{"compound": "Rh₃Nb₂Ta", "space_group": "P4/mmm", "system": "Hf replacing Ta (Hf_Ta), 1 in 4", "method": "MACE-MPA-0 (machine-learned potential)", "energy of substitution [eV]": -0.3}
{"compound": "Mn₂CdBr₆", "space_group": "P3̄1m", "system": "nanosheet, 2 layers", "method": "HISS", "net magnetic moment μ [Bohr magnetons per atom]": 1.1}
{"compound": "Be₂Ge₂PSbAs₂", "space_group": "P1", "method": "r²SCAN", "remark": "doubtful: the gap is so narrow that the bands may be crossed or inverted", "calculated energy gap [eV]": 0.1}
{"compound": "Cu₃NiCo₃", "space_group": "I4mm", "system": "(100) surface plane, 5.0 Å film", "method": "GGA-PBEsol", "electron work function [eV]": 4.7}
{"compound": "In₂Al₃Y₃N₈", "space_group": "P2/m", "method": "mBEEF", "enthalpy of formation [eV atom⁻¹]": -1.0}
{"compound": "Au₂AsPO₈", "space_group": "P4̄", "method": "r²SCAN", "bulk modulus K [GPa]": 63}
{"compound": "Ga₄N₂PSb", "space_group": "Pmm2", "system": "neutral Ga antisite on the P site (Ga_P), 32-atom cell, from the pure elements", "method": "PET-OMat-S (machine-learned potential)", "ΔEf [eV]": 1.7}
{"compound": "AlCo₄W", "space_group": "P3̄m1", "system": "(101̄0) surface plane, 8.0 Å film", "method": "WC", "net magnetic moment μ [Bohr magnetons per atom]": 0.8}
{"compound": "CdBa₂B₂O₆", "space_group": "C2/m", "system": "(100) surface plane, 4.2 Å film", "method": "r²SCAN", "electron affinity χ [eV]": 1.3}
{"compound": "ordered Ga₀.₈₇₅Al₀.₁₂₅Sb", "space_group": "Amm2", "system": "Zn replacing Ga (Zn_Ga) (site 3 of 4), 1 in 14", "method": "r²SCAN", "remark": "doubtful", "energy of substitution [eV]": 0.3}
{"compound": "NbCl₃I", "space_group": "C2/m", "system": "Se replacing Cl (Se_Cl) (2-fold site), 1 in 18", "method": "HSE06+D3(BJ)", "remark": "doubtful", "calculated largest gap near EF [eV]": 0.676}
{"compound": "Bi₂SrBaLi₂", "space_group": "P3̄m1", "system": "(112̄0) surface plane, 4.9 Å film", "method": "HSE12s", "calculated direct gap Eg,dir [eV]": 0.925}
{"compound": "ordered GeSe₀.₅Te₀.₅", "space_group": "R3m", "system": "Bi replacing Te (Bi_Te), 1 in 7", "method": "r²SCAN", "a [Å]": 4.026, "c-axis lattice parameter [Å]": 22.15, "average of the 6 shortest interatomic distances from the doping site [Å]": 2.995, "relative change in volume per atom [%]": 0.866}
{"compound": "SnAl₃Ni₄RuLa₆", "space_group": "P6̄m2", "system": "neutral Ru antisite on the Ni site (Ru_Ni) (12-fold site), 30-atom cell", "method": "vdW-DF-cx", "remark": "doubtful: the average over energy may be far from the value at the Fermi level itself, and can even change the other way", "near-Fermi-level density of states (DOS, window half-width ≈ 0.4 eV) [states/eV per atom]": 0.916}
{"compound": "Pd₃Se", "space_group": "I4̄", "method": "LDA", "near-Fermi-level density of states (DOS, window half-width ≈ 0.4 eV) [states/eV per atom]": 0.493}
{"compound": "Pd₂FeO₆", "system": "neutral Fe monovacancy (V_Fe) in a sheet, 36-atom cell", "method": "r²SCAN", "near-Fermi-level density of states (DOS, window half-width ≈ 0.4 eV) [states/eV per atom]": 0.277, "spin polarization around the Fermi energy [%]": -89.63, "total spin moment ms of the cell [μB]": 10, "largest atomic spin magnetic moment [μB]": 2.267}